[r2SCAN+rVV10] tetragonal Tl2CuNiF6 (space group P4/mmm) (remark: not the ground state): density of states within about 0.4 eV of the Fermi level = 0.154 states/eV per atom, spin polarisation near the Fermi level = -95.91 %, largest spin moment on one atom = 1.781 μB